formula	symmetry	method	remark	energy of mixing from SiO2 and GeO2 in the P6222 structure [meV/atom]
Si2GeO6	C222, orthorhombic	LAK	doubtful: it includes the strain energy of another functional's geometry	4.195